Calculated properties

compound	case	functional	remark	IR intensity loss per cell (equivalent single line of the same peak height) [km/mol]
α-cristobalite SiO₂(101) with 2.4 trimethylsilyl-capped oxygen atoms and 2.4 OH groups per nm²	loss peak (mostly the O-H stretch of OH bonded to Si) in the infrared difference spectrum (after less before, reacting groups only, field normal to the surface, 20 cm-1 line width) of the step O-H* + SiMe3(NMe2) → O-SiMe3* + HNMe2, slab model with a cell area of 1.6 nm²	r2SCAN+rVV10	not checked against measurements; one of several forms of this termination; the product may have lower forms	4.8
amorphous InGaZnO₄ with a surface OH density of 6.9 nm⁻²	loss peak (mostly the bend of OH bonded to Hf and In) in the infrared difference spectrum (after less before, reacting groups only, field normal to the surface, 20 cm-1 line width) of the step O-HfCl3* + H2O → O-HfCl2(OH)* + HCl (earlier: HfCl4 binds at O-H and loses Cl as HCl), slab model with a cell area of 1.2 nm²	r2SCAN+rVV10	not checked against measurements; one small patch, and a learned potential made the glass; other bonds also changed, which the equation doesn't show; the product may have lower forms	15